Task: estimate the DFT (PBEsol) result for FeNiB2 [I-4m2].
Answer: magnetic moment per atom 0.2 μB/atom

Q: What does DFT (LDA) give for Ti3Co3Ge2Si [P-62m] (+0.5% biaxial strain in the (0001) plane)?
A: The magnetic moment per atom is 0.1 μB/atom.

Q: What does RPBE give for LaMnPS [P4/nmm]?
A: The magnetic moment per atom is 0.4 μB/atom.

Task: estimate the RPBE result for LaFeAl2O6 [Fm-3m] (remark: not the ground state).
Answer: magnetic moment per atom 0.5 μB/atom

Q: What does DFT (PBEsol) give for trigonal VSiC2 [No. 156] (keeping the NbSiC2 lattice)?
A: The magnetic moment per atom is 0.2 μB/atom.

Q: What does DFT (r2SCAN) give for monoclinic CoRu3GeSi3 [No. 6]?
A: The magnetic moment per atom is 0.1 μB/atom.

Q: What does DFT (PBE) give for orthorhombic PtNi5 [No. 65] (FM ordering)?
A: The magnetic moment per atom is 0.6 μB/atom.

Task: estimate the DFT (PBE) result for cubic Mo2Co21B6 [No. 225].
Answer: magnetic moment per atom 0.6 μB/atom

Q: What does DFT (PBE) give for cubic Nb4Co7Ge6 [No. 229]?
A: The magnetic moment per atom is 0.3 μB/atom.

Task: estimate the WC result for orthorhombic Mn2Fe2PtNi3 [No. 38].
Answer: magnetic moment per atom 1.8 μB/atom

Task: estimate the DFT (PBEsol) result for trigonal CrTiHfN3 [No. 156] (ε_[0001] = +1.2%, uniaxial).
Answer: magnetic moment per atom 0.0 μB/atom

Task: estimate the DFT (PBEsol) result for Ir3Co7 [P3m1] (+1% biaxial strain in the (0001) plane).
Answer: magnetic moment per atom 1.1 μB/atom

Q: What does LAK give for a freestanding sheet of VBr3 (under an in-plane biaxial strain of +1.5%)?
A: The magnetic moment per atom is 0.5 μB/atom.

Q: What does DFT (PBEsol) give for a freestanding sheet of Ge2CrWTe6?
A: The magnetic moment per atom is 0.3 μB/atom.

Task: estimate the DFT (PBEsol) result for Gd2GeSi [Amm2] (+1.6% biaxial strain in the (001) plane).
Answer: magnetic moment per atom 3.6 μB/atom

Task: estimate the DFT (PBEsol) result for A-site-ordered spinel CuInCr4S8.
Answer: magnetic moment per atom 0.9 μB/atom

Q: What does PW91 give for rhombohedral NbV2MoSe6 [No. 146] (remark: doubtful)?
A: The magnetic moment per atom is 0.2 μB/atom.

Q: What does DFT (PBEsol) give for FeCo2Pd [P4mm] (+2.4% biaxial strain in the (110) plane)?
A: The magnetic moment per atom is 1.6 μB/atom.

Task: estimate the DFT (LDA) result for VSnS2Se2 [P3m1] (-0.8% biaxial strain in the (0001) plane).
Answer: magnetic moment per atom 0.2 μB/atom

Q: What does DFT (PBEsol) give for VPtSi [F-43m] (on the lattice of VNiSi)?
A: The magnetic moment per atom is 0.2 μB/atom.

Task: estimate the DFT (PBE) result for hexagonal NiTe [No. 194] (keeping the PdTe lattice).
Answer: magnetic moment per atom 0.0 μB/atom

Task: estimate the DFT (r2SCAN) result for SmLaRh2Pt2 [Imm2] (-1.5% biaxial strain in the (001) plane) (remark: doubtful: the cells may be in different spin or electronic states, so their differences needn't come from the stated change).
Answer: magnetic moment per atom 1.0 μB/atom

Q: What does DFT (r2SCAN) give for rhombohedral Co2Ni2Cu [No. 160] (+1.5% (0001) biaxial strain)?
A: The magnetic moment per atom is 1.0 μB/atom.

Q: What does DFT (r2SCAN) give for orthorhombic FeSn2 [No. 69]?
A: The magnetic moment per atom is 0.0 μB/atom.